With r2SCAN meta-GGA, we obtain for YMg4Zr4 (I4/mmm) a bulk modulus B of 55 GPa.

With r2SCAN meta-GGA, we obtain for Sc7ZrO4 (R3m) a ρ_ph(300 K) along the best-conducting direction (r2SCAN) of 110.40 uOhm cm, a resistivity anisotropy ρ_max/ρ_min (r2SCAN) of 2.56, an electrical resistivity due to phonon scattering at 77 K, calculated with Ziman's formula and the r2SCAN functional of 15.32 uOhm cm, a temperature coefficient of the phonon-limited resistivity at 300 K in r2SCAN of 0.393 % per K, a r2SCAN Drude scattering time τ at 300 K of 11.1 fs and a Drude plasma frequency calculated with r2SCAN of 1.78 eV.

Calculations on RbAuAl2Te4 (P2/m) with r2SCAN meta-GGA yield a V/N of 40.9 Å³/atom.

Calculations on PtAuTe2 (R3m) with r²SCAN+D4 yield a G-modulus of 26 GPa and an E of 67 GPa.

With HSE06 hybrid DFT, we obtain for MgPt3O6 (R3) a calculated band-gap energy of 2.10 eV.

With phonons alone in PBEsol, at 300 K, we obtain for SiB4As3 (I-42m) an electron mean free path at 300 K of 14.6 nm.

Calculations on Ag3Zn2Ga (P-3m1) with r2SCAN meta-GGA yield a signed spin polarisation of the current (majority +, minority −) of 0.00 %, a ħω_p (minimum over directions) of 7.78 eV, a maximum plasma frequency over all directions of 8.26 eV, a resistivity–MFP product of 10.6 10⁻¹⁶ Ω m², a resistivity × electron MFP, best axis of 10.1 10⁻¹⁶ Ω m² and a (ρλ)_max (worst axis) of 11.8 10⁻¹⁶ Ω m².

With r2SCAN meta-GGA, we obtain for a (011)-oriented surface of Ir4Si3As (Pm) a surface formation energy of 1.58 J m⁻².

With r2SCAN meta-GGA, we obtain for NpTa3B4O16 (C222) a bulk modulus B of 280 GPa.

With G0W0 with spin-orbit coupling, we obtain for MgAlSiAs3 (C2221) a calculated band-gap energy of 2.17 eV.

Calculations on CuAu-ordered Ga0.5Al0.5N with G0W0@r²SCAN (with r²SCAN's spin-orbit coupling added) yield a calculated direct QP gap (G₀W₀+SOC) of 4.67 eV and a calculated difference between the direct and fundamental band gaps (G0W0+SOC) of 0.00 eV.

Calculations on Tl5SrTiNbSe8 (P21212) with r²SCAN+rVV10 yield a formation enthalpy of -0.94 eV atom⁻¹.

With G0W0@r²SCAN, we obtain for Sn4S5 (I4/m) an inelastic lifetime τ of 2 eV electrons in the G0W0 approximation of 11.1 fs, a mean free path for inelastic scattering of 2 eV electrons at the G0W0 level of 6.5 nm, a mean free path for inelastic scattering of 5 eV electrons at the G0W0 level of 1.1 nm, an inelastic lifetime τ of 2 eV holes in the G0W0 approximation of 6.6 fs and a G0W0 hole inelastic mean free path at 2 eV of 1.8 nm.

With r²SCAN+rVV10, we obtain for CaMgP8 (C2221) a net magnetization of 0.00 μB per atom.

With r²SCAN+rVV10, we obtain for Hg4Ga2Te6IBr (Cm) a bulk modulus B of 23 GPa.

With a photodiode's simulation (drift-diffusion, with HSE06's gap and AMSET on r²SCAN's bands), we obtain for Ce2CdN2Se2 (P42/nmc) a photodiode 3 dB bandwidth of 0.36 GHz, a bandwidth-efficiency product (BEP) of 0.32 GHz, a saturation current density J_sat of 203.2 A/cm² and a photodiode quantum efficiency (QE) at 630 nm of 90 %.

With r²SCAN+rVV10, we obtain for Ba2CaSb2 (Pnma) a net magnetization of 0.00 μB per atom.

Calculations on HgZnGeTe4 (I-4) (temperature: 600, bands: hse06, carriers: electrons, doping: 19) with r²SCAN's bands fitted to HSE06's (with spin-orbit coupling) yield an input bandgap (HSE06+SOC) of 0.70 eV.

With r2SCAN meta-GGA, we obtain for TbVB4 (Cmmm) (remark: 4f moments left out) a net magnetization of 0.00 μB per atom.

With r²SCAN+rVV10, we obtain for MgBeO2 (I-42d) (temperature: 300, grain: 20) a max. principal κ_L (300 K, BTE, r2SCAN) of 34.54 W/m·K, a Tr(κ_L)/3 of the isotopically pure material at 300 K (BTE, r2SCAN functional) of 34.18 W/m·K, a τ_4ph⁻¹/τ_tot⁻¹ for heat-carrying modes (r2SCAN-BTE, T = 300 K) of 2.6 %, a phonon mean-free-path at a normalised accumulated thermal conductivity of 0.5 at 300 K (Peierls–Boltzmann equation, r²SCAN) of 51.8 nm, an a-axis lattice thermal conductivity at 300 K (r2SCAN, phonon BTE) of 34.54 W/m·K and a b-axis κ_l at T = 300 K obtained by solving the BTE with the r²SCAN functional of 34.54 W/m·K.

Calculations on ZnIn2Se4 (I-4) with Meep, on r²SCAN+rVV10 with the gap of HSE06 yield a wire grid polarizer contrast ratio at 248 nm of 34.8 dB and a wire-grid transmittance T at λ = 248 nm of 40 %.

With a fit to the RPA's screening (on r²SCAN's bands), we obtain for TaOBr3 (P21/m) a reciprocal screening length of 1.10 Å⁻¹.

Calculations on Sm4TaN5 (C2/m) with r2SCAN meta-GGA yield a calculated density of 9.70 g/cm³, a ΔE vs. competing phases of 49 meV/atom and a DOS at the Fermi level of 0.20 per eV per atom.

With r2SCAN meta-GGA, we obtain for BaC6F (P63/mmc) a net magnetization of 0.00 μB per atom.